Calculated properties

V_O near the interfaces of SiO₂ on polar-terminated GaN, 3.0 Å into the amorphous SiO2 from interface 1, the Ga face, (0001), of GaN against SiO2, total charge +1, reaction: Si-H-Si → Si-Si + H on a nearby anion
functional: DFT-HSE06
remark: one path at one site in one model; the products have a lower arrangement; not checked against measurements
reverse barrier: 1.69 eV
reaction energy (final less initial state): 0.54 eV

uncovered Co(0001) surface, reaction Cu(acac)2 → Cu(acac)* + acac* (dissociative adsorption), 0.84 nm² simulation cell
functional: rev-vdW-DF2//r2SCAN+rVV10
remark: r2SCAN+rVV10 missed its lab check on barriers; a barrierless path may exist; a higher saddle may lie on the way; crowded by its periodic images; the saddle covers only a later part of the step; the saddle covers only part of the step
reverse barrier: 0.48 eV

unpassivated, adsorbate-free Ge(001) surface, 2×1, reaction Si2H6(g) → Si2H5* + H* (dissociative adsorption; Si2H5 goes to the P atom and H to the Ge atom) at the two atoms of one dimer (bare Ge and bare P), 2.56 nm² simulation cell
functional: HSE06-D3(BJ)//r2SCAN+rVV10
remark: r2SCAN+rVV10 missed its lab check on barriers
reverse barrier: 1.49 eV

an N vacancy near the interface of pseudomorphic Al0.5Ga0.5N on GaN(0001), 1.0 Å into the Al0.5Ga0.5N from interface 1, the Ga face, (0001), of GaN against Al0.5Ga0.5N, total charge +2, reaction: H in the N vacancy → the vacancy + H on a nearby anion
functional: DFT-r2SCAN
remark: one path at one site in one model; the products have a lower arrangement; not checked against measurements
reverse barrier: 0.71 eV
reaction energy (final less initial state): 1.59 eV

(2×1) Si₀.₅Ge₀.₅(100) with one hydrogen atom chemisorbed on each atom of the surface dimers, etch step (*Ge)2(*SiH)Ge• + IF5(g) → (*Ge)2(*SiH)GeF + IF4(g) (the dangling bond taking F from IF5), lateral cell size: 1.22 nm²
functional: RPBE//r2SCAN+rVV10
remark: r2SCAN+rVV10 missed its lab check on barriers; a barrierless path may exist; one random arrangement of the alloy; other bonds change too; semilocal DFT tends to lower or remove radicals' barriers
reverse barrier (from the adsorbed products): 2.20 eV
overall barrier (largest rise from any state to a later one, desorption included): 1.06 eV

amorphous Si2N2O with 1.7 NH2, 3.4 OH and 3.4 NH per nm², etch step (*NH)(*O)SiF2 + HF(g) + H2O(g) → (*NH)SiF3 + *OH + H2O(g) (HF breaking the Si-O back bond, with H2O as the proton's relay; once the site has reacted with 1 HF), at the Si that starts bonded to F at 1.58, F at 1.60, O at 1.62 and N at 1.68 Å, whose 1.62 Å bond breaks, 1.18 nm² cell
functional: HSE06-D3(BJ)//r2SCAN+rVV10
remark: r2SCAN+rVV10 missed its lab check on barriers; a higher saddle may lie on the way; a lower path may exist; its edge-sharing tetrahedra may be unusually reactive; one patch of a glass that a learned potential made; one site of one small amorphous model; the saddle covers only a later part of the step; the saddle covers only part of the step; the surface is metastable, as it has a lower form
reverse barrier (from the adsorbed products): 2.26 eV

3C-SiC(001)-2x1, H-covered except at the site, reaction NH2* → NH* + H* (decomposition of an adsorbed fragment; the group's H moves to a surface Si atom that is bonded to its site) at the two atoms of one dimer (Si-NH2 and bare Si), 1.52 nm² simulation cell
functional: HSE06-D3(BJ)//r2SCAN+rVV10
remark: r2SCAN+rVV10 missed its lab check on barriers; other bonds change too; the reference surface relaxed to a lower form
reverse barrier: 0.63 eV

uncovered Ta(110) surface, reaction NMe2* → MeN=CH2* + H* (ligand's decomposition on a metal; following HNMe2 → NMe2* + H), 1.23 nm² simulation cell
functional: rev-vdW-DF2//r2SCAN+rVV10
remark: other bonds change too; the saddle may be that of another motion; the starting surface has a lower form
reverse barrier: 2.66 eV

SiO₂(101) surface (α-cristobalite) bearing 4.9 OH/nm² as single silanols, reaction O-La(iPrCp)2* + O3 → O-La(iPrCp)(iPrCpO3)* (oxidant's insertion; following O-H* + La(iPrCp)3 → O-La(iPrCp)2* + iPrCpH; the grafted La is bonded to two O and two OH of the surface), 1.63 nm² simulation cell
functional: RPBE//r2SCAN+rVV10
remark: not checked against measurements; a barrierless path may exist; a higher saddle may lie on the way; one determinant describes ozone poorly; other bonds change too; the reference surface relaxed to a lower form
reverse barrier: 2.32 eV

H-terminated AlN(0001), reaction Ga(C2H5)3(g) + H* → Ga(C2H5)2* + C2H6(g) (exchange with a surface group; the molecule's C atom bonds to the surface group's H atom, and the rest of the molecule stays on the surface) at a surface Al atom, H-covered to 0.75 monolayer, 1.00 nm² periodic surface cell
functional: rev-vdW-DF2//r2SCAN+rVV10
remark: not checked against measurements; a higher saddle may lie on the way; a lower path may exist; other bonds change too; the saddle covers only a later part of the step; the saddle covers only part of the step
reverse barrier (from the adsorbed products): 2.19 eV

a Si dangling bond (backed by two O and one Si) near the interface of SiO2 on Si(111), 1.4 Å into the amorphous SiO2 from interface 1, total charge 0, reaction: Si• + HCl → Si-Cl + H
functional: r2SCAN+rVV10
remark: one path at one site in one model; the released atom ends up bonded, not free; more than one step, with one saddle converged; not checked against measurements
reverse barrier: 1.46 eV

bare Rh(111), reaction WCl4* → WCl3* + Cl* (further dissociation; following WCl5 → WCl4* + Cl*; the grafted W is bonded to four Rh of the surface), 0.99 nm² cell
functional: r2SCAN+rVV10
remark: not checked against measurements; other bonds change too; r2SCAN+rVV10's magnetism here may be an artefact
reverse barrier: 0.26 eV